First-principles data

compound, case, theory, remark, result
N_O in amorphous In-Zn oxide (In:Zn = 2:1), "at an O site originally bonded to In at 2.09 Å, In at 2.22 Å, In at 2.25 Å, Zn at 2.47 Å", r2SCAN, "a learned potential made the glass; not checked against measurements, and a related check on crystals missed; a single hole may be bound too weakly; one site in one model", donor ionization energy (+1/0) -0.95 eV; charge-state transition level (+1/0) referenced to the VBM 1.84 eV
substitutional F at the O site in a-InGaZnO with In:Ga:Zn = 3:1:1, "at an O site originally bonded to In at 2.10 Å, In at 2.18 Å, In at 2.23 Å, In at 2.40 Å", HISS, a learned potential made the glass; not checked against measurements; one site in one model, charge-state transition level (+1/-1) under the CBM -1.05 eV